Computed values

CaAgP3O9 in P-1
functional: r²SCAN
hole effective mass at 21° from [01$\bar{1}$]: 6.2 mₑ
hole effective mass at 17° from [011]: 8.3 mₑ
effective hole mass along a direction tilted 7° from the normal to the b–c plane: 20 mₑ

Mo$_6$SrSe$_4$S$_4$ in P1
functional: r²SCAN
shortest Mo–S bond length: 2.37 Å
shortest Mo–Se bond length: 2.56 Å
shortest Sr–S bond length: 2.89 Å